First-principles data

Calculations on AuRhO2 [R-3m] with SevenNet-l3i5 (machine-learned potential) yield a bulk modulus B of 163 GPa.
With DFT-r2SCAN, we obtain for hexagonal potassium lutetium sulfide (KLuS<sub>2</sub>) [P6<sub>3</sub>/mmc] an effective mass of electrons of 0.54 mₑ.
With r²SCAN+D3(BJ), we obtain for monoclinic C<sub>12</sub>H<sub>9</sub>NOS<sub>2</sub> [P2<sub>1</sub>/c] (under an applied pressure of 1 GPa) a distance from hydrogen to the furthest atom in its first coordination sphere of 1.090 angstrom and a relative volume variation of -6.649 %.
With DFT-PBEsol, we obtain for rhombohedral Ba1 Co1 Fe1 O8 P2 [R3] (remark: doubtful) an effective mass of electrons of 3.60 mₑ.
With DFT-r2SCAN, we obtain for orthorhombic Co-Pt compound CoPt [Amm2] a computed bandgap energy of 0.00 eV. When CoPt (phase not stated) is measured, the band gap is 0 eV (metallic, no gap).
With HISS, we obtain for orthorhombic ordered Sc<sub>2</sub>CS<sub>0.5</sub>Te<sub>0.25</sub>Se<sub>0.25</sub> [Imm2] a DOS near E<sub>F</sub> (about ±0.4 eV) of 0.082 states/eV per atom.
With TM, we obtain for cubic yttrium bismuth telluride (Y<sub>2</sub>BiTe) [Fd-3m] (remark: doubtful: it includes the strain energy of another functional's geometry) an energy relative to the ordered R-3m structure of 0.025 meV/atom.
Calculations on monoclinic ordered Sc<sub>0.5</sub>Al<sub>0.5</sub>N [C2/m] (same cell size and shape as InAlN<sub>2</sub>) with DFT-PBEsol yield an effective mass of electrons of 0.37 mₑ.
Calculations on MnFe7 [I4/mmm] with DFT-PBEsol yield a magnetization M of 1.95 μB per atom.
With DFT-r2SCAN, we obtain for CsY5S8 [C2/m] (-3.6% biaxial strain in the (001) plane) a mean atomic volume of 26.2 A^3/atom.
With GLLB-SC, we obtain for wurtzite MgSe [P6<sub>3</sub>mc] ([11-20] axis strained uniaxially by -2.25%) a hole effective mass (harmonic mean over directions) of 0.804 mₑ.
Calculations on triclinic ordered Hg<sub>0.4</sub>Zn<sub>0.6</sub>Se<sub>0.4</sub>S<sub>0.2</sub>Te<sub>0.4</sub> [P1] (ordered P1 structure with 59% unlike-atom pairs) with SevenNet-l3i5 (machine-learned potential) yield a Voigt–Reuss–Hill shear modulus of 16.64 GPa, a Young's modulus (Voigt–Reuss–Hill average) of 44.53 GPa, a highest Γ-point phonon frequency of the simulation cell of 264.2 cm⁻¹, a relative energy taking the Cm atomic ordering with 46% unlike-species pairs as zero of 1.265 meV/atom, a Poisson's ratio (Hill) of 0.338 and a longitudinal wave speed c<sub>L</sub> in a polycrystal of 3.301 km s⁻¹.
With optB86b-vdW, we obtain for C5H3ClN2O2 [P1] (at 4 GPa) a computed lowest direct bandgap of 2.466 eV.
With BEEF-vdW, we obtain for orthorhombic ordered V<sub>2</sub>NbMo<sub>0.5</sub>W<sub>0.5</sub>Se<sub>8</sub> [Amm2] a magnetization M of 0.17 μB per atom.
Calculations on orthorhombic As1 Ga6 Sb5 [Pmm2] with PET-OMat-S (machine-learned potential) yield a lowest optical phonon frequency at Γ (imaginary shown as negative) of 41.87 cm⁻¹.
With DFT-PBEsol, we obtain for rhombohedral C1 Ge1 Sn8 [R3m] (under an applied pressure of 1 GPa) a DOS near E<sub>F</sub> (about ±0.2 eV) of 0.227 states/eV per atom.